We ran optB88-vdW//rev-vdW-DF2 on the reaction Mo(NH3)(PF3)4* → Mo(NH2)(PF3)4* + H* on Mo/N-terminated β-Mo2N(001) (remark: this method puts whole depositions too far uphill) and found that its reaction energy for separately adsorbed reactants and products is -1.59 eV. When a regular Al-Sn bond near the interface of an amorphous Al2O3 film on SnO(001) (0.7 Å into the SnO from interface 1, total charge 0, reaction: Al-Sn + HF → Al-F + H-Sn) is calculated with r²SCAN+rVV10 (remark: one path at one site in one model; may include a change elsewhere in the stack; more than one step, with one saddle converged; the end differs between HSE06 and r2SCAN; only H's modes are counted, with one too many at the saddle; not checked against measurements), the zero-point energy correction to the forward activation energy, with hydrogen is -0.118 eV, the zero-point correction to the forward migration or reaction barrier for ²H is -0.083 eV, the change in reverse barrier height due to zero-point energy, H case is -0.026 eV, the ZPE(transition state) − ZPE(final state) for deuterium is -0.018 eV, the zero-point energy correction to the reaction energy, with hydrogen is -0.092 eV and the reaction ZPE change, products minus reactants, with D is -0.065 eV.